Q: What does r2SCAN+rVV10 with HSE06 band edges give for a film of I-42d AgAlTe2 (101) on P63/m Sr3GaN3 (10-11)?
A: The band offset VBM(film) − VBM(substrate) is -0.03 eV and the band offset CBM(film) − CBM(substrate) is 0.51 eV.

Q: What does r2SCAN+rVV10 with HSE06 band edges give for a film of P63/mmc MoS2 (0001) on R-3m YOF (0001)?
A: The band offset VBM(film) − VBM(substrate) is 1.72 eV and the band offset CBM(film) − CBM(substrate) is -3.49 eV.

Task: estimate the r2SCAN+rVV10 with HSE06 band edges result for a film of F-43m InAs (100) on P-4m2 AlInAs2 (001) [zincblende (100)], lattice match 4 (remark: not checked against measurements).
Answer: band offset VBM(film) − VBM(substrate) 0.18 eV and band offset CBM(film) − CBM(substrate) -0.92 eV

Task: estimate the r2SCAN+rVV10 with HSE06 band edges result for a film of Pmn21 Cu2CdSiSe4 (010) on Cmcm AgCuS (100).
Answer: band offset VBM(film) − VBM(substrate) -0.46 eV and band offset CBM(film) − CBM(substrate) -0.02 eV

Q: What does r2SCAN+rVV10 with HSE06 band edges give for R3m MoS2(0001) on P-6m2 GaSe(0001)?
A: The band offset VBM(film) − VBM(substrate) is -0.33 eV and the band offset CBM(film) − CBM(substrate) is -0.70 eV.

Task: estimate the r2SCAN+rVV10 with HSE06 band edges result for a film of F-43m SiGe (110) on P4/nmm PbBrF (001).
Answer: band offset VBM(film) − VBM(substrate) 2.52 eV

Task: estimate the r2SCAN+rVV10 with HSE06 band edges result for I41/a SrMoO4(101) on R3m MoS2(0001).
Answer: band offset VBM(film) − VBM(substrate) -1.26 eV and band offset CBM(film) − CBM(substrate) 2.51 eV

Q: What does r2SCAN+rVV10 with HSE06 band edges give for I-42d ZnCN2(110) on P21/c LaVO4(011)?
A: The band offset VBM(film) − VBM(substrate) is 1.08 eV and the band offset CBM(film) − CBM(substrate) is 0.88 eV.

Q: What does r2SCAN+rVV10 give for a film of P-4m2 AlInAs2 (112) [zincblende (110)] on P-4m2 AlInP2 (100) [zincblende (110)], lattice match 3 (remark: not checked against measurements)?
A: The band offset VBM(film) − VBM(substrate) is 0.47 eV and the band offset CBM(film) − CBM(substrate) is -0.20 eV.

Q: What does r2SCAN+rVV10 with HSE06 band edges give for a film of I-42d CdSnAs2 (100) on F-43m InAs (100), lattice match 3 (remark: not checked against measurements)?
A: The band offset VBM(film) − VBM(substrate) is 0.12 eV and the band offset CBM(film) − CBM(substrate) is 0.02 eV.

Q: What does r2SCAN+rVV10 with HSE06 band edges give for F-43m AlP(110) on Fm-3m BaTe(100)?
A: The band offset VBM(film) − VBM(substrate) is -0.40 eV and the band offset CBM(film) − CBM(substrate) is -0.18 eV.

Task: estimate the r2SCAN+rVV10 with HSE06 band edges result for a film of F-43m InAs (110) on Ibam SiSe2 (010).
Answer: band offset VBM(film) − VBM(substrate) 1.38 eV and band offset CBM(film) − CBM(substrate) -0.98 eV

Q: What does r2SCAN+rVV10 with HSE06 band edges give for Fm-3m HfO2(110) on F-43m BeTe(110)?
A: The band offset VBM(film) − VBM(substrate) is -2.62 eV and the band offset CBM(film) − CBM(substrate) is 0.43 eV.

Q: What does DFT-HSE06 give for a film of I-42d CuInSe2 (101) on I-42d CuAlSe2 (101), lattice match 3 (remark: this method missed its lab check)?
A: The band offset VBM(film) − VBM(substrate) is 0.15 eV and the band offset CBM(film) − CBM(substrate) is -1.42 eV.

Task: estimate the r2SCAN+rVV10 with HSE06 band edges result for a film of Pnma SrZrO3 (010) on I-4 ZnGa2Te4 (100).
Answer: band offset VBM(film) − VBM(substrate) -0.92 eV and band offset CBM(film) − CBM(substrate) 2.85 eV

Q: What does r2SCAN+rVV10 with HSE06 band edges give for a film of P-3m1 HfS2 (0001) on C2/c ZnSiO3 (110)?
A: The band offset VBM(film) − VBM(substrate) is 2.29 eV and the band offset CBM(film) − CBM(substrate) is -1.41 eV.

Q: What does r2SCAN+rVV10 with HSE06 band edges give for C2/m BaBiO3(111) on Fm-3m NiO(100)?
A: The band offset VBM(film) − VBM(substrate) is 0.71 eV and the band offset CBM(film) − CBM(substrate) is -3.33 eV.

Q: What does r2SCAN+rVV10 with HSE06 band edges give for a film of I-42d ZnCN2 (110) on Cmc21 SrBi2Ta2O9 (110)?
A: The band offset VBM(film) − VBM(substrate) is 1.03 eV and the band offset CBM(film) − CBM(substrate) is 2.22 eV.

Q: What does r2SCAN+rVV10 with HSE06 band edges give for P63/mmc MoS2(0001) on I4/mcm SrS2(112)?
A: The band offset VBM(film) − VBM(substrate) is -0.70 eV and the band offset CBM(film) − CBM(substrate) is -1.63 eV.

Task: estimate the r2SCAN+rVV10 with HSE06 band edges result for a film of R-3c Ga2O3 (01-12) on I4/mmm K2HgO2 (101).
Answer: band offset VBM(film) − VBM(substrate) 0.08 eV and band offset CBM(film) − CBM(substrate) 1.42 eV

Task: estimate the r2SCAN+rVV10 with HSE06 band edges result for a film of C2/c Y2GeO5 (10-1) on Fm-3m MgO (100).
Answer: band offset VBM(film) − VBM(substrate) -0.94 eV and band offset CBM(film) − CBM(substrate) -1.77 eV

Task: estimate the r2SCAN+rVV10 with HSE06 band edges result for a film of R-3m YOF (0001) on Pmn21 Ag3AsS4 (010).
Answer: band offset VBM(film) − VBM(substrate) -1.46 eV and band offset CBM(film) − CBM(substrate) 3.61 eV

Task: estimate the r2SCAN+rVV10 with HSE06 band edges result for a film of I-42d CuGaS2 (101) on P63mc BeO (11-20).
Answer: band offset VBM(film) − VBM(substrate) 3.39 eV and band offset CBM(film) − CBM(substrate) -4.02 eV

Task: estimate the r2SCAN+rVV10 with HSE06 band edges result for a film of P21/c As2Se3 (010) on P-4m2 CdZnTe2 (112) [zincblende (110)].
Answer: band offset VBM(film) − VBM(substrate) -0.69 eV and band offset CBM(film) − CBM(substrate) -0.25 eV